Computed values

crystal  system  method  remark  Si 2p core-level shift relative to the mean binding energy inside defect-free Si [eV]
SiO2/Si(001) (model 3)  Si atom (bonded to 3 O at 1.63 to 1.66 Å and 1 Si at 2.39 Å; 1.8 Å from the defect's centre; 0.1 Å into the amorphous SiO2 from the interface) at a Si vacancy (charge +1; spin moment 1 μB; 0.6 Å into the Si from the interface) in a stack  HSE06 ΔSCF  atoms' shifts narrowly missed their lab check; one small model of the interface; the mean of any spin-split line; includes a wider rearrangement of the stack; atoms move off their sites; not converged with the cell's size; the frozen core made Si's shifts 12% too large in test molecules; includes this model's interface dipole  3.35